Compound; Symmetry; Case; Theory; Remark; Result
CaNbO3; Pnma; (001) surface, 10.9 Å film; r2SCAN+D3(BJ); doubtful: it includes the strain energy of another functional's geometry; surface formation energy 1.62 J/m^2
PbFCl-type BaFI; -; (1 0 0) facet, 4.6-Å-thick slab; r2SCAN meta-GGA; doubtful: it includes the strain energy of another functional's geometry; surface formation energy 0.25 J/m^2
NbCu2; P6/mmm; (10-11) facet, 10.5-Å-thick slab; HISS; -; theoretical energy gap 0.00 eV
HgZn2Te3; Cm; Cl_Te (site 1 of 6), site fraction 1/18; MACE-MPA-0 (machine-learned potential); -; ΔE_sub -0.64 eV